Calculated properties

When dissociative electron ionisation of an isolated Ni(CO)(N₂) molecule into Ni(CO)⁺, neutral N₂ and 2 outgoing electrons is calculated with CCSD(T)//ωB97X-D3(BJ) (remark: not checked against measurements; some of this molecule's thresholds have a large triples correction), the 0 K thermochemical threshold energy is 8.97 eV.